{"formula": "WOCl4 adsorbed on Si(100)-(2×1) with one OH and one H per dimer, all OH on the same side of the row", "case": "intact molecule, surface coverage 0.85 nm^-2", "xc": "RPBE-D3//r2SCAN+rVV10", "remark": "not checked against measurements; the gap nearly closes, so it's sensitive to the cell and method", "adsorption energy (negative if bound) [eV]": -1.01}
{"formula": "GeH4 adsorbate on a bare m-ZrO2(-111) slab", "case": "intact molecule, surface coverage 0.75 nm^-2", "xc": "ωB97M-V//r2SCAN+rVV10", "remark": "not checked against measurements", "adsorption energy (negative if bound) [eV]": -0.49}
{"formula": "OH adsorbed on bare In0.5Ga0.5As(110)", "case": "coverage 0.69 per nm², intact", "xc": "RPBE-D3//r2SCAN+rVV10", "remark": "the same calculation in r2SCAN+rVV10 missed its lab check; the alloy is an ordered stand-in", "adsorption energy (negative if bound) [eV]": -2.45}
{"formula": "GaMe adsorbed on α-cristobalite SiO2(101) with 4.9 single silanols per nm²", "case": "intact molecule, surface coverage 0.61 nm^-2", "xc": "rev-vdW-DF2//r2SCAN+rVV10", "remark": "the same calculation in r2SCAN+rVV10 missed its lab check; at best metastable, as a reacted form is lower in r2SCAN+rVV10", "adsorption energy (negative if bound) [eV]": -0.59}
{"formula": "imidazole adsorbed on amorphous HfO2 with 6.7 OH per nm²", "case": "intact molecule, surface coverage 0.84 nm^-2", "xc": "ωB97M-V//r2SCAN+rVV10", "remark": "not checked against measurements; one small patch, and a learned potential made the glass", "adsorption energy (negative if bound) [eV]": -1.63}
{"formula": "acetic acid adsorbed on hydroxylated wurtzite ZnO(0001), with 5.6 bridging OH per nm²", "case": "intact molecule, surface coverage 0.92 nm^-2", "xc": "rev-vdW-DF2//r2SCAN+rVV10", "remark": "not checked against measurements; the slab has an unscreened polarization field; at best metastable, as a reacted form is lower in r2SCAN+rVV10; a bond of the surface opens", "adsorption energy (negative if bound) [eV]": -1.13}
{"formula": "SiH2(NMe2)2 adsorbed on bare NiSi(010), in the setting Pnma, whose b is the shortest axis", "case": "intact molecule, surface coverage 0.89 nm^-2", "xc": "vdW-DF2", "remark": "not checked against measurements; the thin slab distorts; the surface is metastable, as it has a lower form", "adsorption energy (negative if bound) [eV]": -0.58}
{"formula": "Al(CH3)Br2 adsorbed at the Al-terminated γ-TiAl(110) surface", "xc": "optB88-vdW//rev-vdW-DF2", "remark": "the same calculation in rev-vdW-DF2 missed its lab check; some starts fell apart, so it may be short-lived", "adsorption energy (negative if bound) [eV]": -1.80, "formation energy (against Al(s), HBr(g), CH4(g) and H2(g)) [eV]": -3.55}
{"formula": "O2 adsorbed on Ru(0001) precovered with 1.3 dmbd per nm²", "case": "1.59 nm² cell, dmbd: 2,3-dimethylbutadiene", "xc": "r2SCAN+rVV10//rev-vdW-DF2", "remark": "the same calculation in rev-vdW-DF2 missed its lab check on clean surfaces; an adsorbed state may be short-lived", "adsorption energy (negative if bound) [eV]": -2.26}
{"formula": "chd adsorbed on Mo(110)", "case": "chd: 1,3-cyclohexadiene", "xc": "RPBE//rev-vdW-DF2", "remark": "the same calculation in rev-vdW-DF2 missed its lab check", "adsorption energy (negative if bound) [eV]": -1.00, "formation energy (against CH4(g) and H2(g)) [eV]": 6.26}
{"formula": "SiH3N(CH3)2 on the Si-precovered (16.9 atoms nm⁻²), Si-terminated tetragonal MoSi2(112) surface", "case": "simulation cell of 1.24 nm² in the surface plane", "xc": "optB88-vdW//rev-vdW-DF2", "remark": "the same calculation in rev-vdW-DF2 missed its lab check on clean surfaces; the surface itself rearranges; the layer has a lower arrangement that the search missed", "adsorption energy (negative if bound) [eV]": -1.33, "change in adsorption energy from the clean surface (positive if weaker) [eV]": -0.03}
{"formula": "SiMe2(NMe2)2 adsorbed on bare anatase TiO2(101)", "case": "intact molecule, surface coverage 0.86 nm^-2", "xc": "ωB97M-V//r2SCAN+rVV10", "remark": "not checked against measurements", "adsorption energy (negative if bound) [eV]": -1.67}
{"formula": "SiH3(NMe2) adsorbed on bare amorphous InGaZnO4", "case": "intact molecule, surface coverage 0.86 nm^-2", "xc": "ωB97M-V//r2SCAN+rVV10", "remark": "not checked against measurements; one small patch, and a learned potential made the glass; at best metastable, as a reacted form is lower in r2SCAN+rVV10", "adsorption energy (negative if bound) [eV]": -2.21}
{"formula": "C(CH2)CHCHCHCH ring adsorbed on Pt(111)", "xc": "r2SCAN+rVV10//rev-vdW-DF2", "remark": "the same calculation in rev-vdW-DF2 missed its lab check", "adsorption energy (negative if bound) [eV]": -3.96, "formation energy (against CH4(g) and H2(g)) [eV]": 4.87}
{"formula": "N-(trimethylsilyl)dimethylamine on clean Pd(111)", "case": "intact molecule, surface coverage 0.95 nm^-2", "xc": "vdW-DF2", "remark": "the same calculation in r2SCAN+rVV10 missed its lab check", "adsorption energy (negative if bound) [eV]": -0.89}
{"formula": "atomic H adsorbed on AlN(0001), with three F for every four top Al atoms", "case": "coverage of 1.00 nm⁻²", "xc": "RPBE-D3//r2SCAN+rVV10", "remark": "not checked against measurements; the slab has an unscreened polarization field; a bond of the surface opens", "adsorption energy (negative if bound) [eV]": -0.90, "adsorption energy (against half a free H2 molecule) [eV]": 1.39}
{"formula": "SiI4/hydroxylated α-Al2O3(0001), bridging OH density 15.3 nm⁻²", "case": "intact molecule, surface coverage 0.73 nm^-2", "xc": "rev-vdW-DF2//r2SCAN+rVV10", "remark": "not checked against measurements", "adsorption energy (negative if bound) [eV]": -0.56}
{"formula": "pyridine adsorbed on the clean Ta(110) surface", "case": "intact molecule, surface coverage 0.81 nm^-2", "xc": "r2SCAN+rVV10", "remark": "this method missed its lab check", "adsorption energy (negative if bound) [eV]": -4.03}
{"formula": "Al(CH3CH(CH2)CH3)2(acac) adsorbed on Al-terminated θ-CuAl2(001)", "case": "acac: acetylacetonate", "xc": "rev-vdW-DF2", "remark": "this method missed its lab check", "adsorption energy (negative if bound) [eV]": -2.05, "formation energy (against Al(s), CH4(g), H2O(g) and H2(g)) [eV]": 6.49}
{"formula": "atomic Cl adsorbed on GaN(0001), with three F for every four top Ga atoms", "case": "coverage of 0.95 nm⁻²", "xc": "r2SCAN+rVV10", "remark": "not checked against measurements; a self-trapped state could be lower; the gap nearly closes, so it's sensitive to the cell and method; the slab has an unscreened polarization field; a bond of the surface opens", "adsorption energy (negative if bound) [eV]": -1.86, "adsorption energy (against half a free Cl2 molecule) [eV]": -0.55}
{"formula": "SiCl3CH2CHCH2 adsorbed on Si-terminated NiSi2(111)", "xc": "rev-vdW-DF2", "remark": "this method missed its lab check", "adsorption energy (negative if bound) [eV]": -1.16, "formation energy (against CH4(g), SiH4(g), HCl(g) and H2(g)) [eV]": -0.73}
{"formula": "OH adsorbed on a free monolayer of MoS2", "case": "coverage 0.72 per nm², intact", "xc": "r2SCAN+rVV10", "remark": "not checked against measurements", "adsorption energy (negative if bound) [eV]": -0.51}
{"formula": "aniline adsorbed on hydroxylated hexagonal La2O3(0001), with 10.0 OH per nm²", "case": "intact molecule, surface coverage 0.83 nm^-2", "xc": "ωB97M-V//r2SCAN+rVV10", "remark": "not checked against measurements; one of several forms of this termination; the surface is metastable, as it has a lower form; a bond of the surface opens", "adsorption energy (negative if bound) [eV]": -1.11}
{"formula": "SiMe4 adsorbed on bare NiAl(110)", "case": "intact molecule, surface coverage 1.08 nm^-2", "xc": "r2SCAN+rVV10", "remark": "this method missed its lab check", "adsorption energy (negative if bound) [eV]": -0.35}